[rev-vdW-DF2] Cu(cod) adsorbed on Al/Cu-terminated η2-CuAl(001) (axes b < c < a), cod: 1,5-cyclooctadiene: nearest surface Al distance from adsorbate Cu = 2.47 Å, minimum Cu(ads)-Cu(surf) bond distance = 2.52 Å, nearest surface Al distance from adsorbate C = 2.25 Å, longest Cu–C bond in the adsorbed species = 2.21 Å, longest intra-adsorbate C-C bond length = 1.54 Å